First-principles data

Crystal; Space group; System; Functional; Remark; Result
LiC; Immm; B_C, 1 of 16 replaced; PBEsol; -; "net spin moment of the cell 1 μB; largest spin moment on one atom 0.340 μB"
HfSiO₄; P2₁; Al_Si (site 1 of 2), 1 of 4 replaced; PBEsol; -; "net spin moment of the cell 1 μB; largest spin moment on one atom 0.135 μB"
GeSi₁₁; C2; neutral Hᵢ, 36-atom supercell; PBE; doubtful; "net spin moment of the cell 0.136 μB; largest spin moment on one atom 0.009 μB"
hexagonal ZnTe; P6₃mc; Mn_Zn, 1 of 18 replaced; PBEsol; -; "net spin moment of the cell 5.003 μB; largest spin moment on one atom 4.116 μB"
chalcopyrite MgSiN₂; -; neutral V_N, 32-atom supercell; MS2; -; "net spin moment of the cell 1 μB; largest spin moment on one atom 0.131 μB"
SnSi₉; Cm; neutral V_Si (site 6 of 9), 30-atom supercell; LDA; doubtful; "net spin moment of the cell 0.220 μB; largest spin moment on one atom 0.018 μB"
InGa₃Al₂N₆; P4̄m2; Pb_In, 1 of 4 replaced; r²SCAN; doubtful; "net spin moment of the cell 0.111 μB; largest spin moment on one atom 0.016 μB"
GaAlN2; Cm; Cd substituting for Al (site 2 of 3), 1 in 9; PBE; -; "net spin moment of the cell 0.929 μB; largest spin moment on one atom 0.131 μB"
zinc-blende InAs; F-43m; neutral As vacancy, 32-atom cell; PBEsol; doubtful; "net spin moment of the cell 0.270 μB; largest spin moment on one atom 0.015 μB"
MgSiO3; R3c; F substituting for O, 1 in 24; mBJ; -; "net spin moment of the cell 1 μB; largest spin moment on one atom 0.382 μB"
HgZnTe₂; P4̄m2; Bi_Te, Bi doping level: 5%; PBE; doubtful: the moment doesn't fit the electron count, so bands are partly filled on this k-mesh; "net spin moment of the cell 0.516 μB; largest spin moment on one atom 0.052 μB"
MgZnSi₂N₄; Pc; neutral V_Mg, 32-atom supercell; r2SCAN+D3(BJ)-ATM; -; "net spin moment of the cell 2 μB; largest spin moment on one atom 0.467 μB"
SbAsO4; -; N substituting for O (site 3 of 3) in a sheet, 1 in 16; PBEsol+D3; -; "net spin moment of the cell 1 μB; largest spin moment on one atom 0.734 μB"
Y2ScInN4; Cm; Ba substituting for Y (site 2 of 2), 12.5% Ba; PBEsol; doubtful: the moment doesn't fit the electron count, so bands are partly filled on this k-mesh; "net spin moment of the cell 0.860 μB; largest spin moment on one atom 0.139 μB"
SnSiO₄; Cmmm; Bi_Sn, 1 of 4 replaced; WC; doubtful; "net spin moment of the cell 0.260 μB; largest spin moment on one atom 0.056 μB"
K₂PdCl₆; Fm3̄m; Se_Cl, 1 of 24 replaced; AM05; doubtful; "net spin moment of the cell 1 μB; largest spin moment on one atom 0.868 μB"
Ga6P5As; P3m1; neutral P vacancy (site 2 of 5), 36-atom cell; PBEsol; doubtful: the moment doesn't fit the electron count, so bands are partly filled on this k-mesh; "net spin moment of the cell 0.843 μB; largest spin moment on one atom 0.084 μB"
WMo₃S₄Te₄; P3m1; Fe_Mo (site 1 of 3), 1 of 9 replaced; r2SCAN+rVV10; doubtful: the moment doesn't fit the electron count, so bands are partly filled on this k-mesh; "net spin moment of the cell 2.159 μB; largest spin moment on one atom 3.018 μB"
GeSi₃O₈; Cmmm; Ag_Si (site 1 of 2), 1 of 12 replaced; PBEsol; -; "net spin moment of the cell 0.999 μB; largest spin moment on one atom 0.382 μB"
In2CS; R3m; neutral In vacancy (4-fold site), 28-atom cell; PBEsol; doubtful: the moment doesn't fit the electron count, so bands are partly filled on this k-mesh; "net spin moment of the cell 1.222 μB; largest spin moment on one atom 0.298 μB"
Ca₆PBiCl₆; P4/mmm; neutral V_Cl (site 2 of 3), 28-atom supercell; PBE+D3(BJ); doubtful; "net spin moment of the cell 0.111 μB; largest spin moment on one atom 0.032 μB"
In₂Mn₂O₇; Fd3̄m; neutral V_O (2-fold site), 44-atom supercell; PBE; doubtful: the moment doesn't fit the electron count, so bands are partly filled on this k-mesh; "net spin moment of the cell 25.89 μB; largest spin moment on one atom 2.977 μB"
θ-Al2O3; C2/m; N substituting for O (site 2 of 3), 1 in 18; PBEsol; -; net spin moment of the cell 1 μB
GaAlSeS; P3m1; Ge_Ga (next to 1 Ga and 3 S), 1 of 8 replaced; PBE+D3(BJ); doubtful: the moment doesn't fit the electron count, so bands are partly filled on this k-mesh; "net spin moment of the cell 0.564 μB; largest spin moment on one atom 0.076 μB"
Ga4SbAs3; P-43m; neutral Ga-on-As antisite, 32-atom cell; HSE06; -; "net spin moment of the cell 0.000 μB; largest spin moment on one atom 0.000 μB"
Ti₂Pt₂GeSi; P4̄m2; Au_Pt, 1 of 16 replaced; PBEsol; doubtful: the moment doesn't fit the electron count, so bands are partly filled on this k-mesh; "net spin moment of the cell 0.728 μB; largest spin moment on one atom 0.064 μB"
InGaS2; P-6m2; Mg substituting for In, 1 in 8; LDA; doubtful; "net spin moment of the cell 0.275 μB; largest spin moment on one atom 0.083 μB"
GaP; -; neutral Pᵢ, 32-atom supercell; LAK; -; "net spin moment of the cell 0.996 μB; largest spin moment on one atom 0.119 μB"
cubic BaZrO3; Pm-3m; Fe substituting for Zr, 14.3% Fe; PBE; doubtful: the run may have ended in a false, metastable or unconverged electronic or spin state; "net spin moment of the cell 2 μB; largest spin moment on one atom 1.819 μB"
Mg₂ZnO₃; P3̄m1; N_O (next to 3 Mg and 3 Zn), +3% (0001) biaxial strain ({111} of the parent cubic lattice), 1 out of 12 replaced; PBE; -; "net spin moment of the cell 0.999 μB; largest spin moment on one atom 0.371 μB"
L12 Pd₃Fe; Pm3̄m; neutral V_Fe, 32-atom supercell; PBEsol; doubtful; net spin moment of the cell 30.02 μB
Li₆MgF₈; Fm3̄m; neutral V_F (6-fold site), 30-atom supercell; revPBE; -; "net spin moment of the cell 1 μB; largest spin moment on one atom 0.126 μB"